DFT results

Crystal; Space group; Case; Method; ΔH_sol(Sr on Ti site) [eV]; Solution energy of Sr on the Ti site at saturation [eV]; ΔV per Sr-for-Ti substitution [Å³]
Ti5Si4; Pnma; dilute limit of Sr doping; DFT (r2SCAN); 2.14; 2.58; 19.0